Simulation summary

V3GaC (space group Cmcm, orthorhombic), dilute-limit Cr incorporation by r²SCAN => enthalpy of solution of Cr substituting for V 0.67 eV, enthalpy of solution of Cr substituting for V at the solubility limit 0.67 eV, volume change per Cr atom substituting for V 0.7 Å3
K2AuSb (space group Cmcm, orthorhombic), H_{i} center by r²SCAN+rVV10, against HSE06's band edges => formation energy of interstitial H⁺ with the Fermi level at the valence band maximum 0.75 eV
Y8P3S4 (space group C2/m), (010) surface by r²SCAN => r2SCAN molecular adsorption energy of NH3 -0.91 eV
Sc3As2S (space group Immm) by r²SCAN => shear modulus G 67 GPa, Young's modulus 162 GPa
(001)-oriented Ruddlesden–Popper Ba3Zr2O7 surface by HSE06, as a correction to r²SCAN+rVV10 => ionisation energy calculated with HSE06 4.72 eV, EA (HSE06, most stable surface) 0.01 eV
NbNiSi (space group Pnma) by r²SCAN => calculated E_gap 0.00 eV
CsEuAsTe3 (space group P21/c, monoclinic) by r²SCAN+rVV10 => E_form -1.00 eV atom⁻¹
In2Se5 (space group C2/m) by r²SCAN+rVV10 => E_form -0.43 eV atom⁻¹
(42-1)-oriented Mg2HgZn2Se5 surface (space group C2, monoclinic) by r²SCAN+rVV10 => surface energy 0.53 J m⁻²
Ba2Sr6Ni (space group Fm-3m, cubic) by PBEsol, for its lowest face => surface energy 0.34 J m⁻², electron work function 2.56 eV
HoThCo4 (space group F-43m, cubic) by r²SCAN => crystallographic density Dx 11.26 g cm⁻³, formation energy with respect to competing phases 59 meV atom⁻¹, DOS at the Fermi level 0.32 per eV per atom
(210)-oriented Ti4VSi3 surface (space group I4/mcm, tetragonal) by r²SCAN => E_vac − EF 4.10 eV